DFT results

Task: estimate the MS0 result for a freestanding sheet of BrInS2Sn in #11 (1 layer).
Answer: ionization potential (IP) 6.37 eV

Q: What does GGA-PBEsol give for the (110) surface plane of CoFeNiPd in #99 (3.6 Å film)?
A: The vacuum work function is 4.81 eV.

Q: What does GGA-PBEsol give for a neutral iron-on-ruthenium antisite defect in FeGaHfRu in #216 (32-atom cell)?
A: The density of states within about 0.4 eV of the Fermi energy is 0.967 states/eV per atom, the spin polarization near the Fermi level is -52.00 %, the net spin magnetic moment per cell is 6.745 Bohr magnetons and the largest atomic spin magnetic moment is 1.223 Bohr magnetons.

Q: What does GGA-PBEsol give for cobalt incorporated on the iron sublattice in FeIrO4 in #109 (1 in 4)?
A: The density of states within about 0.4 eV of the Fermi energy is 0.527 states/eV per atom, the spin polarization near the Fermi level is -1.97 %, the net spin magnetic moment per cell is 1.208 Bohr magnetons and the largest atomic spin magnetic moment is 1.080 Bohr magnetons.